Computed values

## Al1 C1 Y1 [Cmcm], (110) facet, 9.7 Å thin film
r²SCAN+SOC results
remark: doubtful: it includes the strain energy of another functional's geometry
surface energy γ: 2.2 J/m²

## O4 Ta1 V1 [P2₁/c], (010) facet, 7.0 Å thin film
HSE06 results
surface energy γ: 1.2 J/m²